Simulation summary

- orthorhombic IrRh (No. 47), -1.5% uniaxial strain along [001], other dimensions held: r2SCAN theoretical electronic band gap 0.00 eV
- GeC, sheet: HSEsol theoretical electronic band gap 2.85 eV